First-principles data

| compound | symmetry | system | method | theoretical E$_{gap}$ [eV] |
|---|---|---|---|---|
| BaF$_{6}$PbSr | Imm2, #44 | +2% strain applied along the [100] axis | optPBE-vdW | 4.99 |